First-principles data

vdW-DF3-opt2 run on Au5Zn4Si (space group P4/mmm) finished: mean density of states in a window of roughly ±0.2 eV centred on EF = 0.251 states/eV per atom